Calculated properties

At the DFT-HSE06 level, Rh3Pt2Ni in P3m1 (remark: not the ground state) shows a density of states within about 0.2 eV of the Fermi energy of 0.447 states/eV per atom, a spin polarization near EF of -56.00 % and a maximum spin magnetic moment on a single atom of 1.477 Bohr magnetons.
At the rVV10 level, Ti2Br5Cl in Amm2 shows a B0 of 18 GPa.
At the r2SCAN+D3(BJ) level, monoclinic C₄H₉N in No. 14 (under +6.75% shear between [100] and [010]) (remark: doubtful: the cell may not be fully relaxed) shows a direction-averaged hole mass mh (harmonic mean) of 3.013 m_0.
At the r2SCAN+rVV10 level, Ge2H4O2SSe in Pc shows a theoretical VBM–CBM gap of 2.49 eV.
According to DFT-HSE06, Fr3RbK2Bi2 in P3m1 has a theoretical Eg^dir of 0.271 eV.
At the DFT-HSE06 level, SrRh2S6 in P-31m shows a density of states within about 0.2 eV of the Fermi energy of 0.318 states/eV per atom.
According to DFT-r2SCAN, Pd2AuSn in Pmmm has a ρ of 12.96 g/cm3, a mean distance to the closest neighbouring atom of 2.838 Å, a length of lattice vector a of 4.020 Å, a b lattice parameter of 8.146 Å, a lattice parameter c of 8.267 Å and an average nearest-neighbor distance at the 12-coordinate Au site of 2.897 Å.
At the DFT-PBEsol level, tetragonal ordered Cd₀.₅Hg₀.₅S₀.₅Se₀.₅ in No. 119 shows an atomic volume of 26.9 A^3/atom.
At the DFT-HSE06 level, tetragonal Pt₂NiZn in No. 139 (non-spin-polarized) shows a theoretical VBM–CBM gap of 0.00 eV.
At the DFT-PBEsol level, cubic VCu₃ in No. 225 shows a C44 of 136.3 GPa and a VRH Poisson's ratio of 0.352.
At the LAK level, trigonal W₃S₂Se₂Te₂ in No. 156 (P3m1 ordered phase, 8% dissimilar pairs) (remark: doubtful: it includes the strain energy of another functional's geometry) shows an E − E(P3m1 order, 0% unlike pairs) of -10.80 meV atom⁻¹.
At the SevenNet-0 (machine-learned potential) level, Ir4Co5Ni in P4/mmm shows an E_f of 0.05 eV per atom.